(10$\bar{1}$0)-oriented trigonal Mg$_{3}$SSe$_{2}$ surface (P$\bar{3}$m1), thickness t = 6.6 Å | DFT-r2SCAN | surface energy: 1.1 J/m²
orthorhombic MgCdSSe (Pmm2), V$_{Cd}^{×}$ center, supercell of 32 atoms | DFT-PBEsol | mean outward shift of the defect site's first shell of neighbours: -0.382 Å | largest shift of a host atom: 0.875 Å
monoclinic Ga$_{5}$AlPAs$_{5}$ (Pm), Fe$_{Ga}$ center (site 1 of 5), 1-in-10 replacement | revPBE (remark: doubtful: it includes the strain energy of another functional's geometry) | substitution energy: 1.7 eV
rhombohedral Cr$_{2}$O$_{3}$ (R$\bar{3}$c), Zn$_{Cr}$ center, 1-in-16 replacement | DFT-PBEsol (remark: doubtful: the moment doesn't fit the electron count, so bands are partly filled on this k-mesh) | net spin moment of the cell: 2.296 μB | largest spin moment on one atom: 2.135 μB
alpha-NaFeO2-type SrHfN$_{2}$ | HSE06@PBE | theoretical band gap: 1.2 eV
(010)-oriented ZrGa2-type TiAl$_{2}$ surface, thickness t = 6.1 Å | revPBE | work function: 3.9 eV
trigonal WMoSe$_{2}$Te$_{2}$ (P3m1), V$_{Mo}^{×}$ center, supercell of 24 atoms | DFT (LDA) (remark: doubtful: the moment doesn't fit the electron count, so bands are partly filled on this k-mesh) | net spin moment of the cell: 0.519 μB | largest spin moment on one atom: 0.046 μB
cubic TiNbCo$_{4}$ (F$\bar{4}$3m), Sn$_{Nb}$ center, 1-in-4 replacement | RPBE (remark: doubtful: it includes the strain energy of another functional's geometry) | substitution energy: 0.4 eV
tetragonal CoAl$_{6}$ (I4/mmm), Au$_{Co}$ center, 1-in-5 replacement | DFT (LDA) (remark: doubtful: it includes the strain energy of another functional's geometry) | substitution energy: 1.1 eV
KRb₂Au₃Sb₂ (R3̄m), neutral antisite Rb on the K sublattice, periodic cell with 32 atoms | DFT-PBEsol | mean outward shift of the defect site's first shell of neighbours: 0.006 Å | largest shift of a host atom: 0.015 Å
rhombohedral SnBiSbTe$_{4}$ (R3m), sheet, 1-layer-thick film | rev-vdW-DF2 | ionization potential: 5.2 eV
(101)-oriented tetragonal Zr$_{2}$Ir surface (I4/mcm), thickness t = 8.5 Å | DFT (LDA) | work function: 3.5 eV